{"compound": "Ga5 In1 Sb6", "space_group": "#156", "system": "-3% equibiaxial strain in (10-10)", "method": "PET-OMat-S (machine-learned potential)", "energy relative to the unstrained structure [meV atom⁻¹]": 15.73, "average in-plane normal stress (+ tensile, − compressive) [GPa]": -2.779}
{"compound": "Se2 Te1", "space_group": "#166", "system": "+0.5% axial strain in the [1-100] direction", "method": "rev-vdW-DF2", "energy relative to the unstrained structure [meV atom⁻¹]": 0.118, "uniaxial stress (tension positive) [GPa]": 0.303}
{"compound": "Ti6N", "space_group": "P-31m", "system": "+1.5% biaxial strain in the (0001) plane, other dimensions held", "method": "PET-OMat-S (machine-learned potential)", "energy relative to the unstrained structure [meV atom⁻¹]": 6.167, "average in-plane normal stress (+ tensile, − compressive) [GPa]": 4.098}
{"compound": "Al1 As2 Ga2 P1", "space_group": "#156", "system": "-0.75% equibiaxial strain in (0001)", "method": "PBEsol", "energy relative to the unstrained structure [meV atom⁻¹]": 1.416, "average in-plane normal stress (+ tensile, − compressive) [GPa]": -1.324}
{"compound": "BiSbIn2O6", "space_group": "Pmn21", "system": "+2% uniaxial strain along [001]", "method": "r2SCAN", "energy relative to the unstrained structure [meV atom⁻¹]": 2.281, "uniaxial stress (tension positive) [GPa]": 2.696}
{"compound": "WZ aluminium arsenide", "system": "uniaxial [0001] strain of -3.6%, laterally clamped", "method": "PET-OMat-S (machine-learned potential)", "energy relative to the unstrained structure [meV atom⁻¹]": 13.91, "uniaxial stress (tension positive) [GPa]": -5.375}
{"compound": "rock-salt GaN", "space_group": "Fm-3m", "system": "+1.5% biaxial strain in the (110) plane", "method": "r2SCAN", "energy relative to the unstrained structure [meV atom⁻¹]": 7.322, "average in-plane normal stress (+ tensile, − compressive) [GPa]": 8.147}
{"compound": "Al3 Ga1 N4", "space_group": "#8", "system": "-1.5% biaxial strain in (001), no Poisson relaxation", "method": "r2SCAN", "energy relative to the unstrained structure [meV atom⁻¹]": 8.039, "average in-plane normal stress (+ tensile, − compressive) [GPa]": -7.948}
{"compound": "zinc-blende aluminium nitride", "system": "+0.75% axial strain in the [111] direction", "method": "PET-OMat-S (machine-learned potential)", "energy relative to the unstrained structure [meV atom⁻¹]": 0.723, "uniaxial stress (tension positive) [GPa]": 2.968}
{"compound": "titanium(IV) oxide(B)", "system": "+1.5% axial strain in the [001] direction", "method": "r2SCAN", "energy relative to the unstrained structure [meV atom⁻¹]": 1.691, "uniaxial stress (tension positive) [GPa]": 3.018}
{"compound": "RaMgPH", "space_group": "P3m1", "system": "+1% biaxial strain in the (0001) plane, other dimensions held", "method": "PBEsol", "energy relative to the unstrained structure [meV atom⁻¹]": 1.776, "average in-plane normal stress (+ tensile, − compressive) [GPa]": 1.345}
{"compound": "MgHg2Zn3Te6", "space_group": "P3m1", "system": "-2.4% uniaxial strain along [0001]", "method": "r2SCAN", "energy relative to the unstrained structure [meV atom⁻¹]": 4.081, "uniaxial stress (tension positive) [GPa]": -1.711}